First-principles data

substrate-free TiO2 film (tetragonal rutile, P42/mnm) with (001) orientation and 10 layers of cations, without adsorbed species
functional: r²SCAN+rVV10
remark: not checked against measurements
mean bond length of O bound to 2 cations (at the surface): 1.86 Å
mean Bader charge of O bound to 2 cations (at the surface): -1.13 e
mean bond length of O bound to 3 cations (at the surface): 1.96 Å
mean Bader charge of O bound to 3 cations (at the surface): -1.14 e

gas-phase reaction POF3 → PF2O + F
functional: r²SCAN+rVV10//PBE0-D3(BJ)
remark: not checked against measurements
reaction enthalpy at 298 K: 580.2 kJ/mol

amorphous mixed oxide of indium, gallium and zinc in the atomic proportions 4:2:3, In atom (bonded to 5 O; to 6 O without the defect; 3.88 Å from the defect) at an O vacancy holding one H (charge +1; as H on metal; the missing O was bonded to 1 In, 1 Ga and 1 Zn; nearest metals Ga at 2.0 Å, Zn at 2.0 Å, In at 2.2 Å, In at 3.2 Å and In at 3.3 Å)
functional: r2SCAN
remark: such values missed their lab check, which had only other elements; a learned potential made the glass; includes a lasting rearrangement of the glass
quadrupole coupling C_Q of ¹¹⁵In: 113 MHz
field-gradient asymmetry η: 0.41

amorphous InGaZnO4 with a low mass density of 5.24 g cm⁻³, O atom (bonded to 1 In, 1 Ga and 1 Zn at 1.80 to 2.12 Å), quenched structure 5, no defects
functional: LAK on r²SCAN geometries
remark: such values missed their lab check; a learned potential made the glass
quadrupole coupling C_Q of ¹⁷O: 5.09 MHz

sinoite (Si2ON2), cobalt at an interstitial site
functional: DD-RSH-CAM
remark: a lower state may be missing; the carriers may be the host's own; a charge may not be stable; this method missed its lab check
lowest stable charge: -3 e

the reaction MoO2(CH3)I* + H* → MoO2I* + CH4* on Mo(110)
functional: rev-vdW-DF2
remark: this method puts whole depositions too far uphill; a bond is so stretched that an adsorbate may be little more than its pieces
reaction energy (each species adsorbed separately): 0.22 eV

interstitial B at the Σ5 (310)[001] symmetric tilt grain boundary in CsCl-type NiAl, 1.29 solute atoms per nm²
functional: r2SCAN
shortest B-Ni distance: 2.07 Å
shortest B-Al distance: 2.25 Å
expansion normal to the boundary, relative to the clean one: 0.06 Å

cluster of 2 Cu atoms on Co(0001), lowest-lying isomer found, unreacted with the support
functional: RPBE
remark: the same calculation in r2SCAN+rVV10 missed its lab check
binding energy per atom against isolated adatoms (positive if bound): 0.08 eV
energy to detach one atom as an isolated adatom: 0.16 eV
energy per atom relative to the bulk metal: 0.44 eV
binding energy per atom against free atoms (positive if bound): 2.60 eV